DFT-r2SCAN gives O-site S adjacent to Hf-site Y in monoclinic HfO2 (No. 14) (charge +3, on the O site with 3 Hf at 2.04 to 2.14 Å, atom: O with 1 S at 1.73 Å, 2 Hf at 2.17 to 2.34 Å and 1 Y at 2.28 Å, 1.7 Å from the defect) a net Bader charge on O in the ground state of -1.23 e and a defect-induced change in the Bader charge on oxygen of 0.06 e.

r2SCAN on r2SCAN+rVV10 geometries predicts that an O atom (in C2H6ClO3Si; bonded to O and C; accepting an H bond from O) of the adsorbed product of the step O-SiMe2Cl* + O3 → O-SiMeCl(OOOMe)* (earlier: SiMe2Cl2 binds at O-H and loses Cl as HCl) on hydroxylated α-cristobalite SiO2(101) (single silanols, 4.9 OH/nm²) (surface coverage 0.61 nm⁻²) (remark: the product may have lower forms; less sure, as electrons probably drifted into a level that the hole pulls down) has a Bader charge on core-ionised O, counting the hole's positive charge of -0.32 e and a core-hole-induced increase in the adsorbate's Bader electron count (overestimates CT) of 0.08.

DFT-r2SCAN gives Zr-site La adjacent to Zr-site Nb in monoclinic ZrO2 (No. 14) (charge 0, atom: O with 1 Nb at 1.94 Å and 2 Zr at 2.15 to 2.21 Å, 1.9 Å from the defect) a net Bader charge on O in the ground state of -1.24 e and a defect-induced change in the Bader charge on oxygen of 0.06 e.

r2SCAN on r2SCAN+rVV10 geometries gives a surface O atom (bonded to N of the adsorbate; 2.7 Å above the adsorbate-free surface's top heavy atom) beside reacted NF3 (split into NO (with O from the slab, on La and O) and 3 × F (on La)) on bare h-La2O3(0001) (surface coverage 0.83 nm⁻²) (remark: other products may be lower) an O Bader charge (ground state) of -0.49 e.